HSE06 predicts that an O vacancy with added S near the interface of amorphous SiO2 on amorphous InGaZnO4 (0.8 Å into the amorphous InGaZnO4 from interface 1) (remark: one site in one model; a metastable level; the glass itself may hold the carrier; includes a wider rearrangement of the stack; an unsure charge correction; this method missed its lab check) has a Fermi level above the amorphous InGaZnO4 VBM at which charge states +4 and +3 have equal formation energy of 1.88 eV.

TASK gives O-deficient site (V_O) with added S close to the a-Al2O3/a-InGaZnO4 interface (0.6 Å into the amorphous Al2O3 from interface 1) (remark: one site in one model; includes a wider rearrangement of the stack; the same calculation in HSE06 missed its lab check) a Fermi level above the amorphous InGaZnO4 VBM at which charge states +2 and 0 have equal formation energy of 0.95 eV.

TASK gives interstitial O near the interface of amorphous HfO2 on amorphous InGaZnO4 (1.4 Å into the amorphous InGaZnO4 from interface 1, bonded to 1 O at charge +2, bonded to 1 Ga + 3 Zn at charge -2) (remark: one site in one model; a metastable level in HSE06; the glass itself may hold the carrier; includes a wider rearrangement of the stack; the defect moves or rebonds away from this site; the same calculation in HSE06 missed its lab check) a Fermi level above the amorphous InGaZnO4 VBM at which charge states -1 and -2 have equal formation energy of 0.97 eV.